Crystal & Space group & Case & Method & Fe Mössbauer shift δ (w.r.t. alpha-Fe) [mm/s] & Electric quadrupole splitting at the iron nucleus [mm/s] & EFG tensor eigenvalue V$_{zz}$ for Fe [×10²¹ V/m²] & Fe quadrupolar asymmetry parameter η$_Q$ \\
\hline
Fe3Al13 & R3c & 57Fe Mössbauer spectrum & DFT-r2SCAN & 0.15 & 0.51 & 3.07 & 0.07 \\